- Ba2BiI (R-3m): PBEsol-1/2 band gap in PBEsol-1/2 1.85 eV